First-principles data

PET-MAD-S 1.6 (machine-learned potential) predicts that MoSnS4 [Imma, no. 74] has a V/N of 22.3 Å³ per atom.
DFT (PBE) predicts that SrCaHfAlO6 [F-43m] (-4.5% biaxial strain in the (001) plane) has an electronic density of states near the Fermi level (within about 0.2 eV) of 0.436 states/eV per atom, an elastic strain energy of 57.91 meV atom⁻¹ and an average in-plane stress (tensile positive) of -17.82 GPa.
PBE0@PBE predicts that C [P43212] has a calculated E_g of 6.96 eV. Experimentally, C (diamond, Fd-3m) has a band gap of 5.45 eV.
DFT (PBE) predicts that SnSi3S8 [C2, no. 5] (remark: doubtful) has a directionally averaged hole effective mass (harmonic mean) of 1.899 m₀.
DFT (r2SCAN) predicts that Pd4Y3 [R-3, no. 148] (under 1 GPa) has a calculated E_g of 0.00 eV.
PW91 predicts that Sn2Ge3Si3 [Cm, no. 8] (remark: doubtful: the gap is so narrow that the bands may be crossed or inverted) has a calculated minimum direct band gap of 0.068 eV.
DFT (PBEsol) gives Pd10HfCa [P6/mmm, no. 191] a V/N of 16.9 Å³ per atom.
DFT (PBEsol) predicts that Au3Se2 [P4mm, no. 99] has a ρ of 12.05 g/cc, an average nearest-neighbor distance of 2.649 Å, a unit cell dimension a of 4.052 Å, a c of 6.285 Å and a mean first-shell distance at the Au site of 2.849 Å.
DFT (PBEsol) gives CuAu-ordered GaAlAs2 [P-4m2] (-2% biaxial strain in the (001) plane) a V/N of 22.5 Å³ per atom.
DFT (r2SCAN) predicts that lutetium niobate [P-4m2, no. 115] has a ρ of 8.190 g/cc, an average nearest-neighbor distance of 2.071 Å, a unit cell dimension a of 3.551 Å, a c of 5.337 Å and a ⟨d_NN⟩ (Lu site, 4-fold coordination) of 2.138 Å.
DFT (PBEsol) gives Ba2TiSnO6 [Fm-3m] a V/N of 13.4 Å³ per atom.
DFT (r2SCAN) gives BiAlPd6 [P4/mmm, no. 123] (uniaxial strain ε = -0.5% along [001]) a calculated E_g of 0.00 eV.